Task: estimate the RPBE result for an N3≡Al• dangling bond near the Si3N4/polar Al0.25Ga0.75N interfaces (0.7 Å into the Al0.25Ga0.75N from interface 1, the metal face, (0001), of Al0.25Ga0.75N against Si3N4, total charge 0, reaction: Al-H + HF → Al-F + H2) (remark: one path at one site in one model; not checked against measurements).
Answer: reaction energy from separated reactants to separated products -1.55 eV

Q: What does r2SCAN give for a Si dangling bond (backed by three Si) near the interface of HfSiO4 on Si(001) (0.6 Å into the Si from interface 1, the upper (001) face of Si against HfSiO4, total charge 0, reaction: Si• + HF → Si-F + H) (remark: one path at one site in one model; not checked against measurements)?
A: The reaction energy from separated reactants to separated products is 0.41 eV.